Simulation summary

PBEsol+DMFT run on monoclinic Pd4In2SnSb [Pm] finished: largest lasting moment of a d shell in the paramagnet = 0.000 μB, largest instantaneous moment of a d shell = 0.703 μB, mass enhancement of the quasiparticles = 1.006